Formula  Space group  Theory  Remark  Result
Mg1 O8 P2 Pb1  C2/m  DFT-PBEsol  doubtful  mean electronic relative permittivity 3.854; mean lattice thermal conductivity at 300 K 5.209 W/(m K); mean lattice thermal conductivity at 300 K with a single isotope of each element 5.228 W/(m K); long-wavelength refractive index (mean over directions) 1.963
RhAlCl6  C2  SevenNet-0+D3(BJ) (machine-learned potential)  -  shear modulus (Hill average) 10.13 GPa; Young's modulus (Hill average) 25.45 GPa; Poisson's ratio (Hill average) 0.256
ordered Ga$_{0.5}$Al$_{0.5}$As$_{0.5}$Sb$_{0.5}$  Pmc2$_1$  hybrid DFT (HSE06)  -  calculated smallest direct gap 0.860 eV
N2 Sc1 Y1  P4mm  hybrid DFT (HSE06)  -  volume 13.0 Å³ per atom